Simulation summary

| Compound | Space group | Theory | λ_dip (reflectance) [nm] | Minimum reflectance of the dip [%] |
|---|---|---|---|---|
| orthorhombic CaYbAgSi3 | Fmmm | r2SCAN | 670 | 39 |
| cubic Sc2RuRh | Fm-3m | r2SCAN | 410 | 35 |
| tetragonal Hf4RuRh3 | I4/mmm | r2SCAN | 500 | 37 |
| ThAs | Pm-3m | r2SCAN | 660 | 35 |